DFT results

compound & system & theory & remark & restoring force on HF at 13.3 fs [eV/Å] & restoring force on HF at 28.3 fs [eV/Å] & restoring force on HF at 44.8 fs [eV/Å] & restoring force on HF at 65.8 fs [eV/Å] & restoring force on HF at 92.8 fs [eV/Å] & restoring force on HF at 125.8 fs [eV/Å] \\
\hline
a-HfO$_2$ dosed with 10.0 HF per nm², starting from the bare surface & recoil ejection of HF from the surface, kick along the outward normal to the group HF as a whole, which has 1 F-Hf bond to the surface and whose F lies 1.84 Å below the highest atom, 1.19 nm² cell at 0 K, one trajectory after a recoil of 1.57 eV & r2SCAN molecular dynamics & may be off, as the trajectory didn't conserve energy well; a learned potential made the glass & 0.58 & 0.58 & 0.66 & 0.46 & 0.27 & 0.13 \\